Within rev-vdW-DF2, the Nb(110) slab with a single Mg-for-Nb substitution at 4.6 Å depth is found to have a vertical offset of Mg above the highest atoms of the clean substrate of -4.54 angstrom, a Δr(Mg) relative to the lattice site of 0.04 angstrom, a shortest Mg–Nb distance of 2.91 angstrom, a q_Bader(Mg) of 1.41 e and a largest atomic displacement in the host lattice of 0.09 angstrom. Within rev-vdW-DF2, substitutional Mg at the Ta site 0.8 Å below the Si-terminated TaSi₂(10-12) surface is found to have a vertical offset of Mg above the highest atoms of the clean substrate of -0.23 angstrom, a Δr(Mg) relative to the lattice site of 0.57 angstrom, a shortest Mg–Si distance of 2.71 angstrom, a shortest Mg–Ta distance of 3.25 angstrom, a q_Bader(Mg) of 1.44 e and a largest atomic displacement in the host lattice of 0.89 angstrom. Within rev-vdW-DF2, Mg_Si in WSi₂(112) (tetragonal phase, Si termination, depth 2.5 Å) is found to have a vertical offset of Mg above the highest atoms of the clean substrate of -2.50 angstrom, a Δr(Mg) relative to the lattice site of 0.08 angstrom, a shortest Mg–Si distance of 2.54 angstrom, a shortest Mg–W distance of 2.68 angstrom, a q_Bader(Mg) of 1.49 e and a largest atomic displacement in the host lattice of 0.46 angstrom. Mg in place of one Ti atom 1.3 Å below the Al-terminated γ-TiAl(110) surface (indices of the four-atom cell) was studied in rev-vdW-DF2, where its vertical offset of Mg above the highest atoms of the clean substrate equals -0.97 angstrom, its Δr(Mg) relative to the lattice site equals 0.35 angstrom, its shortest Mg–Al distance equals 2.80 angstrom, its shortest Mg–Ti distance equals 2.84 angstrom, its q_Bader(Mg) equals 1.36 e and its largest atomic displacement in the host lattice equals 0.18 angstrom. Mg_Si in CoSi(100) (Co/Si-terminated, site depth 3.0 Å) was studied in rev-vdW-DF2, where its vertical offset of Mg above the highest atoms of the clean substrate equals -2.94 angstrom, its Δr(Mg) relative to the lattice site equals 0.05 angstrom, its shortest Mg–Co distance equals 2.43 angstrom, its shortest Mg–Si distance equals 2.68 angstrom, its q_Bader(Mg) equals 1.50 e and its largest atomic displacement in the host lattice equals 0.20 angstrom. Within rev-vdW-DF2, Mg substituting for one Si atom at a depth of 3.1 Å in Si-terminated C54 TiSi₂(111) (c > b > a cell setting) (remark: the clean surface is partly reconstructed) is found to have a vertical offset of Mg above the highest atoms of the clean substrate of -3.07 angstrom, a Δr(Mg) relative to the lattice site of 0.05 angstrom, a shortest Mg–Si distance of 2.63 angstrom, a shortest Mg–Ti distance of 2.69 angstrom, a q_Bader(Mg) of 1.45 e and a largest atomic displacement in the host lattice of 0.21 angstrom. Within rev-vdW-DF2, the Si-terminated NiSi₂(111) slab with Mg substituted at one Si site 4.6 Å below the surface is found to have a vertical offset of Mg above the highest atoms of the clean substrate of -4.59 angstrom, a Δr(Mg) relative to the lattice site of 0.03 angstrom, a shortest Mg–Ni distance of 2.46 angstrom, a shortest Mg–Si distance of 2.70 angstrom, a q_Bader(Mg) of 1.50 e and a largest atomic displacement in the host lattice of 0.15 angstrom. Within rev-vdW-DF2, substitutional Mg at the Al site 2.5 Å below the Al/Sc-terminated Al₃Sc(111) surface is found to have a vertical offset of Mg above the highest atoms of the clean substrate of -2.47 angstrom, a Δr(Mg) relative to the lattice site of 0.04 angstrom, a shortest Mg–Al distance of 2.87 angstrom, a shortest Mg–Sc distance of 2.92 angstrom, a q_Bader(Mg) of 1.31 e and a largest atomic displacement in the host lattice of 0.14 angstrom.